{"formula": "monoclinic hafnium dioxide", "sg": "#14", "case": "Ti at the Hf position adjacent to a vacant O site, charge -1, spin 1/2, on the O site with 3 Hf at a mean 2.08 Å, about C1 symmetry, nucleus: Ti with 6 O at 2.04 to 2.41 Å, part of the defect and with the most spin", "xc": "r²SCAN on HSE06 geometries", "remark": "transition-metal guests' couplings missed their lab check; much of the isotropic part may be the PAW potential's error; the orbital term is left out, and may be large; in a test radical the isotropic part was over 25% off the all-electron value", "isotropic hyperfine parameter a for ⁴⁷Ti [MHz]": -6.28}
{"formula": "α-quartz SiO2(0001) after exchange of 1.4 O/nm² for F at a F:O ratio of 2:1, starting from the bare siloxane termination", "case": "1.44 nm² supercell", "xc": "r²SCAN+rVV10", "VBM of the upper half of the slab vs. vacuum [eV]": -9.08, "E_LUMO − E_vac for the upper half of the slab [eV]": -1.71}
{"formula": "the gas-phase dissociative ionization e⁻ + 2-C5F8 → CF3CCCF2 + CF3⁺ + 2 e⁻", "case": "parent molecule: octafluoro-2-pentyne", "xc": "PBE0-D3(BJ)//ωB97X-D3(BJ)", "thermochemical onset at 0 K [eV]": 12.32}
{"formula": "splitting of surface-bound SiClOC(CH3)(CHC(CH3)(O)) into surface-bound acac and SiCl fragments on the RhSi(011) slab terminated by silicon (structure type MnP, cell edges b < a < c)", "case": "acac: acetylacetonate", "xc": "RPBE//rev-vdW-DF2", "remark": "not checked against measurements", "reaction energy relative to isolated adsorbed species, without coadsorbate interactions [eV]": 0.89}
{"formula": "clean RuAl(110) surface", "case": "F atom (in FS; bonded to S) of reacted SF4 (split into FS (on Ru), F (on Al) and 2 × F (on Al and Ru)), at a coverage of 1.00/nm²", "xc": "PBEsol ΔSCF on r²SCAN+rVV10 geometries", "remark": "its lab check passed, but had no case like this; other products may be lower", "F 1s core-level binding energy relative to EF (calibrated against one experimental peak) [eV]": 683.69}
{"formula": "hydroxylated monoclinic ZrO2 (-111) surface with a bridging OH density of 4.5 nm⁻²", "case": "bis(ethylcyclopentadienyl)ruthenium adsorbed on a full inhibitor layer of butylphosphonic acid (bound by BuPO3H2 + OH* → PC4H10O3* + H2O; 4.5 per nm²), less one molecule per cell,, surface cell area 1.33 nm²", "xc": "r²SCAN+rVV10", "remark": "not checked against measurements; the reference layer relaxed to a lower form", "adsorption energy of the intact molecule, negative when bound [eV]": -0.97}
{"formula": "Ru(chd)(CO)3 adsorbed on Ru(0001) precovered with 10.1 H per nm²", "case": "1.59 nm² cell, chd: 1,3-cyclohexadiene", "xc": "rev-vdW-DF2", "remark": "this method missed its lab check on clean surfaces; the search may have missed a lower arrangement of the layer", "E_ads (negative if bound) [eV]": -3.13, "ΔΔE_ads vs. clean surface (positive = weaker binding) [eV]": 0.61}
{"formula": "non-crystalline In–Ga–Zn oxide with [In]:[Ga]:[Zn] = 4:2:3", "case": "In atom (bonded to 5 O at 2.07 to 2.29 Å), quenched, defect-free, sample ID 4", "xc": "r²SCAN with semicore states", "remark": "such values missed their lab check, which had only other elements; a learned potential made the glass", "¹¹⁵In nuclear quadrupole coupling constant (C_Q) [MHz]": 351}
{"formula": "gaseous PtOCl2", "case": "name: dichlorooxoplatinum", "xc": "ωB97X-D3(BJ)", "remark": "a ground state's spin is unsure", "Pt–O distance [Å]": 1.717, "distance from the platinum centre to a ligand chlorine atom [Å]": 2.229, "bond angle ∠(Cl–Pt–Cl) [deg]": 148, "angle Cl-Pt-O [deg]": 106}
{"formula": "a-Si3N4 with 4.3 NH2/nm² and 4.3 NH/nm²", "case": "reaction N-H* + PH2(tBu) → N-PH2* + isobutane (PH2(tBu) = (tert-butyl)phosphine), 1.16 nm² slab cell, gas phase at 10 Pa", "xc": "transition-state theory on optB88-vdW//r²SCAN+rVV10", "remark": "r2SCAN+rVV10 missed its lab check on sticking probabilities; its edge-sharing tetrahedra may be unusually reactive; one patch of a glass that a learned potential made; the slab has a lower form; with estimated vibrations", "log10(net TOF / s⁻¹) at 150 °C, without competing reactions": -25.9, "log10(net TOF / s⁻¹) at 250 °C, without competing reactions": -21.1, "log10(net TOF / s⁻¹) at 350 °C, without competing reactions": -17.8, "log10(net TOF / s⁻¹) at 450 °C, without competing reactions": -15.4}
{"formula": "W-segregated Mo(110)/3C-SiC(111) coincidence interface, Si-terminated", "case": "substitutional at the most loosely packed Mo site, 0.84 nm² per solute, 6:5 supercell matching, rotation 19.5°, in-plane strain in SiC of 2.3% and 0.2%", "xc": "r²SCAN", "remark": "not checked against measurements; an idealized interface, with no sites tried inside the SiC", "energy of the segregated solute minus that of the solute on a substitutional site in bulk Mo [eV]": 0.34}
{"formula": "clean TiN(100) surface", "case": "MoOF4 adsorbed on a full inhibitor layer of acetylacetone (enol) (bound by Hacac → C5H7O2* + ½ H2; 3.4 per nm²), surface cell area 1.78 nm²", "xc": "transition-state theory on r²SCAN+rVV10", "remark": "not checked against measurements; each molecule is taken to wait as the bound ion; its electronic state is in doubt; the adsorbed precursor is ionized, so this holds only at about one per cell; with estimated vibrations", "activation energy for molecular desorption from the Arrhenius equation at 400 °C [eV]": 1.71, "lg(A/s⁻¹) for desorption of the undissociated molecule, T = 400 °C": 15.9, "log10(k_des/s⁻¹) for molecular desorption at 250 °C": -0.6, "log10(k_des/s⁻¹) for molecular desorption at 400 °C": 3.1, "log10(k_des/s⁻¹) for molecular desorption at 550 °C": 5.4}